First-principles data

HSE06 predicts that C on Si's site near the interface of SiO2 on 4H-SiC(11-20) (2.3 Å into the 4H-SiC from interface 1) (remark: one site in one model; one charge is only metastable; this method missed its lab check) has a +1/0 CTL referenced to the 4H-SiC VBM of -0.34 eV.